Calculated properties

Within r²SCAN, CaMgTe2 (P-42_1m) is found to have a ρ of 4.12 g/cc, an energy above the lowest-energy combination of other phases of 102 meV/atom and a cohesive energy per atom of 3.48 eV atom⁻¹.
Within r2SCAN+U, PbMnCl6 (R-3) is found to have a ρ of 3.87 g/cc and an energy above the lowest-energy combination of other phases of 65 meV/atom.
Within r²SCAN, B2 LuAu is found to have a ρ of 14.36 g/cc, an energy above the lowest-energy combination of other phases of 17 meV/atom, a cohesive energy per atom of 4.79 eV atom⁻¹ and a Fermi-level density of states of 0.45 per eV per atom.
Within r²SCAN, Ti8FeRh3 (P4/mmm) is found to have a ρ of 6.91 g/cc, an energy above the lowest-energy combination of other phases of 21 meV/atom, a cohesive energy per atom of 5.39 eV atom⁻¹ and a Fermi-level density of states of 0.55 per eV per atom.